- AgAlSiTeSe3 (P1): LDA electron effective mass 0.59 m0
- K3LuNb2O8 (P-3m1): PBEsol electron effective mass 1.01 m0
- Cs2CaI3Cl (Immm): PBEsol electron effective mass 0.33 m0
- RbBeCl3 (Cmc21): TASK electron effective mass 0.50 m0
- ScGaY2N4 (Cmmm): PBEsol electron effective mass 0.22 m0
- Ba4Po3Te (Pm-3m): LDA (VWN) electron effective mass 0.36 m0
- Ba2Sr2AsBiO (Imm2): HISS electron effective mass 0.26 m0
- Cd2HgZn3Te6 (P3m1): EV93 electron effective mass 0.09 m0
- Li2BiIO6 (Fm-3m): TASK electron effective mass 0.30 m0
- BaSrCa2O2Se2 (P3m1): r²SCAN+D3(BJ) electron effective mass 0.36 m0
- CsInSe (Cmcm): HISS (remark: doubtful: the gap is so narrow that the bands may be inverted) electron effective mass 0.06 m0
- AuAlSe2 (P-4m2): r²SCAN+rVV10 (remark: doubtful: the gap is so narrow that the bands may be inverted) electron effective mass 0.07 m0
- SrAuH3 (R3m): r²SCAN+rVV10 electron effective mass 0.30 m0
- Na2CdSiSe2Te2 (C2): SCAN+rVV10 electron effective mass 0.18 m0
- AlVO4 (P2/c): LDA electron effective mass 1.86 m0
- CdPSeTe2 (C2/m): PBEsol+D3(BJ) electron effective mass 0.21 m0
- SnPb2S2I2 (C2/m): HISS electron effective mass 0.40 m0
- MgCdSeS (I41md): vdW-DF2 (remark: doubtful: the gap is so narrow that the bands may be inverted) electron effective mass 0.23 m0
- AlB4N5 (R3m): LAK electron effective mass 0.52 m0
- Y2ScAu3O6 (C2/m): r2SCAN (remark: doubtful) electron effective mass 0.43 m0
- Sr2InBiO6 (C2/m): AM05 electron effective mass 0.43 m0
- Sr2PbO4 (P21/m): MS-B86bl electron effective mass 0.56 m0
- TlPbTeBr (R3m): WC electron effective mass 0.23 m0
- In5GaAsP3Sb2 (P1): HISS electron effective mass 0.07 m0